{"compound": "α-HC(NH2)2SnI3", "space_group": "Amm2", "method": "HSE06 with spin-orbit coupling", "share of the conduction edge's spins on one axis in HSE06 [%]": 99, "spin splitting at the conduction edge in HSE06 [meV]": 33, "split-off energy of the conduction edge in HSE06 [eV]": 0.507, "band gap with spin-orbit coupling in HSE06 [eV]": 0.42, "share of the valence edge's spins on one axis in HSE06 [%]": 62, "spin splitting at the valence edge in HSE06 [meV]": 0.000}
{"compound": "WSeBr4", "space_group": "I4, no. 79", "method": "HSE06 with spin-orbit coupling", "share of the conduction edge's spins on one axis in HSE06 [%]": 50, "spin splitting at the conduction edge in HSE06 [meV]": 76, "band gap with spin-orbit coupling in HSE06 [eV]": 1.98, "share of the valence edge's spins on one axis in HSE06 [%]": 77, "spin splitting at the valence edge in HSE06 [meV]": 66, "linear coefficient of the conduction edge's spin splitting in HSE06 [eV Å]": 0.35}